amorphous In-Zn oxide (In:Zn = 1:1), 90 O atoms, defect-free, quenched sample 1 / r²SCAN (remark: not checked against measurements; a learned potential made the glass) / O 1s XPS binding energy shift from the all-O average (initial-state approximation, mean of the 9 sites bonded to 2 In and 1 Zn) -0.28 eV / O 1s XPS binding energy shift from the all-O average (initial-state approximation, mean of the 27 sites bonded to 2 In and 2 Zn) 0.05 eV / mean O 1s core-level binding-energy shift in the initial-state approximation for the 4 sites bonded to 3 In, with respect to the mean of all O sites -0.19 eV / O 1s XPS binding energy shift from the all-O average (initial-state approximation, mean of the 23 sites bonded to 3 In and 1 Zn) 0.05 eV / mean O 1s core-level binding-energy shift in the initial-state approximation for the 7 sites bonded to 4 In, with respect to the mean of all O sites 0.01 eV / O 1s XPS binding energy shift from the all-O average (initial-state approximation, mean of the 4 sites bonded to 1 In and 2 Zn) -0.31 eV
reduced-density amorphous InGaZnO4 (ρ = 5.53 g cm⁻³), 12 non-hydroxyl O atoms (those within 4 Å of the defect) at interstitial H (charge +1; as a hydroxyl; nearest metals Zn at 2.5 Å, In at 2.6 Å, In at 2.6 Å, In at 2.7 Å and Ga at 2.9 Å) / r²SCAN (remark: not checked against measurements; a learned potential made the glass; without the cell's charged background, about 0.2 eV higher per unit of positive charge) / average O 1s XPS binding-energy shift (initial-state approximation, referenced to the same atoms without the defect) 0.13 eV
amorphous In-Ga-Zn oxide (In:Ga:Zn = 4:2:3), 96 O atoms, defect-free, quenched sample 4 / r²SCAN (remark: not checked against measurements; a learned potential made the glass) / O 1s XPS binding energy shift from the all-O average (initial-state approximation, mean of the 4 sites bonded to 3 In and 1 Ga) 0.21 eV / O 1s XPS binding energy shift from the all-O average (initial-state approximation, mean of the 11 sites bonded to 3 In and 1 Zn) -0.09 eV / mean O 1s core-level binding-energy shift in the initial-state approximation for the 4 sites bonded to 4 In, with respect to the mean of all O sites 0.22 eV / O 1s XPS binding energy shift from the all-O average (initial-state approximation, mean of the 5 sites bonded to 1 In and 2 Ga) 0.22 eV / avg. O 1s ΔBE vs. overall mean (initial state, 10 sites bonded to 1 In + 1 Ga + 1 Zn) -0.18 eV / avg. O 1s ΔBE vs. overall mean (initial state, 5 sites bonded to 1 In + 1 Ga + 2 Zn) 0.57 eV
a-InGaZnO (In:Ga:Zn = 1:1:4), 14 O atoms (those within 4 Å of the defect) at an O vacancy (charge 0; the missing O was bonded to 4 Zn; nearest metals Zn at 1.7 Å, Zn at 1.8 Å, Zn at 2.0 Å, Zn at 2.1 Å and Zn at 2.8 Å) / r²SCAN (remark: not checked against measurements; a learned potential made the glass) / average O 1s XPS binding-energy shift (initial-state approximation, referenced to the same atoms without the defect) 0.02 eV
a-InGaZnO (In:Ga:Zn = 5:1:3), 13 non-hydroxyl O atoms (those within 4 Å of the defect) at interstitial H (charge +1; as a hydroxyl; nearest metals Zn at 2.4 Å, In at 2.7 Å, Ga at 2.8 Å, In at 2.8 Å and Zn at 3.0 Å) / r²SCAN (remark: not checked against measurements; a learned potential made the glass; without the cell's charged background, about 0.2 eV higher per unit of positive charge) / average O 1s XPS binding-energy shift (initial-state approximation, referenced to the same atoms without the defect) 0.08 eV
a-InGaZnO (In:Ga:Zn = 1:2:1), 99 O atoms, quenched, defect-free, sample ID 1 / r²SCAN (remark: not checked against measurements; a learned potential made the glass) / O 1s XPS binding energy shift from the all-O average (initial-state approximation, mean of the 11 sites bonded to 2 Ga and 1 Zn) -0.09 eV / O 1s XPS binding energy shift from the all-O average (initial-state approximation, mean of the 3 sites bonded to 2 Ga and 2 Zn) -0.04 eV / mean O 1s core-level binding-energy shift in the initial-state approximation for the 8 sites bonded to 3 Ga, with respect to the mean of all O sites 0.14 eV / O 1s XPS binding energy shift from the all-O average (initial-state approximation, mean of the 3 sites bonded to 3 Ga and 1 Zn) -0.01 eV / O 1s XPS binding energy shift from the all-O average (initial-state approximation, mean of the 3 sites bonded to 1 Ga and 3 Zn) -0.21 eV / O 1s XPS binding energy shift from the all-O average (initial-state approximation, mean of the 8 sites bonded to 2 In and 1 Ga) -0.30 eV
amorphous In-Ga-O with In:Ga = 1:5, 12 O atoms (those within 4 Å of the defect) at interstitial H (charge -1; as H on metal; nearest metals Ga at 1.7 Å, In at 2.3 Å, Ga at 2.5 Å, In at 2.8 Å and In at 3.1 Å) / r²SCAN (remark: not checked against measurements; a learned potential made the glass; usually not the lowest form at this charge; without the cell's charged background, about 0.2 eV higher per unit of positive charge) / average O 1s XPS binding-energy shift (initial-state approximation, referenced to the same atoms without the defect) -0.21 eV
non-crystalline HfO2 layer over a non-crystalline InGaZn4O7 underlayer, model's 37 O atoms bonded to three Hf in the amorphous HfO2 in a stack / PBEsol on HSE06 geometries (remark: atoms' shifts narrowly missed their lab check; one small model of the interface; includes this model's interface dipole) / average initial-state oxygen 1s core-level binding energy shift with respect to the mean line position within the amorphous InGaZn4O7 -0.87 eV / lowest initial-state contribution to the oxygen 1s chemical shift from the mean peak position inside the amorphous InGaZn4O7 -1.25 eV / upper end of the range of initial-state O 1s binding-energy shifts from the average line inside the a-InGaZn4O7 -0.44 eV